DFT results

HSEsol gives zinc blende PbTe a computed band gap Eg of 0.8 eV. As measured, PbTe (cubic) has a band gap of 0.32 eV (300 K, direct).
r2SCAN gives the B interstitial (B_i) in monoclinic VP4 [No. 15] (remark: with the framework broken) a single-atom boron binding energy in the host of -2.09 eV.